Calculated properties

CdSnO3 (space group C2/m), +2.4% uniaxial strain along [010]
functional: MACE-MPA-0 (machine-learned potential)
energy relative to the unstrained cell: 3.828 meV/atom
uniaxial stress, positive in tension: 3.585 GPa

Mo4S7Se (space group Pm, #6), -3% equibiaxial strain in (001)
functional: GFN1-xTB (tight binding)
remark: doubtful: it relaxed to a cell whose proportions differ from the given one's by over 8%
energy relative to the unstrained cell: 19.80 meV/atom
mean in-plane stress, positive in tension: -6.101 GPa

ScYO3 (space group R3c, #161), -0.75% uniaxial deformation along [0001]
functional: PBEsol
energy relative to the unstrained cell: 0.369 meV/atom
uniaxial stress, positive in tension: -1.104 GPa

InAlO3 (space group R3m, #160), -3% equibiaxial strain in (11-20)
functional: r2SCAN+rVV10
energy relative to the unstrained cell: 20.30 meV/atom
mean in-plane stress, positive in tension: -9.581 GPa

CaNb2O6 (space group Pbcn), -0.75% biaxial strain in the (001) plane
functional: PET-MAD-S 1.6+D3(BJ) (machine-learned potential)
energy relative to the unstrained cell: 0.766 meV/atom
mean in-plane stress, positive in tension: -1.363 GPa

Sn2Si3C4Ge (space group Cm, #8), +1% equibiaxial strain in (001)
functional: PBEsol
energy relative to the unstrained cell: 1.775 meV/atom
mean in-plane stress, positive in tension: 2.292 GPa

Ga5As4Sb (space group Imm2), +1% biaxial strain in the (010) plane
functional: GFN1-xTB (tight binding)
energy relative to the unstrained cell: 1.670 meV/atom
mean in-plane stress, positive in tension: 1.058 GPa

Zr2Ni (space group I4/mcm), -1.2% biaxial strain in the (001) plane
functional: PET-OMat-S (machine-learned potential)
energy relative to the unstrained cell: 2.795 meV/atom
mean in-plane stress, positive in tension: -2.024 GPa

SiGe (space group Pmma, #51), -1.2% equibiaxial strain in (100)
functional: GFN1-xTB (tight binding)
energy relative to the unstrained cell: 3.097 meV/atom
mean in-plane stress, positive in tension: -1.792 GPa

Bi2O2Se (space group I4/mmm), +1.2% biaxial strain in the (110) plane
functional: PBEsol
energy relative to the unstrained cell: 2.446 meV/atom
mean in-plane stress, positive in tension: 1.948 GPa

SnGeO4 (space group Cmmm, #65), +3% equibiaxial strain in (001)
functional: rigid-ion Morse (force field)
energy relative to the unstrained cell: 26.26 meV/atom
mean in-plane stress, positive in tension: 12.45 GPa

TaVCN (space group P31m), +1.5% uniaxial strain along [11-20], other dimensions held
functional: PET-OMat-S (machine-learned potential)
energy relative to the unstrained cell: 3.915 meV/atom
uniaxial stress, positive in tension: 8.179 GPa